PBE run on MoW₂Se₃Te₃, sheet (remark: doubtful: it includes the strain energy of another functional's geometry) finished: energy of mixing from WSeTe and MoSeTe as such sheets = -1.766 meV/atom
PET-MAD-S 1.6 (machine-learned potential) run on Mo₂WSe₃Te₃, sheet (remark: doubtful: the cell and its end members may not have kept one structure) finished: energy of mixing from WSeTe and MoSeTe as such sheets = 1.523 meV/atom